Calculated properties

When a surface Ru atom (bonded to 9 Ru, and to Cl of the adsorbate; level with the adsorbate-free surface's top heavy atom; one of 3 alike) beside the adsorbed product of the step HfCl4 → HfCl3* + Cl* on clean Ru(0001) (surface concentration Γ = 0.99 nm⁻²) is calculated with RPBE ΔSCF on r2SCAN+rVV10 geometries (remark: its lab check passed, but had no case like this; the product may have lower forms), the Ru 3d5/2 core-level binding energy relative to E_F (calibrated against one experimental peak) is 279.75 eV and the Ru 3d5/2 core-level shift with respect to the substrate line is -0.24 eV.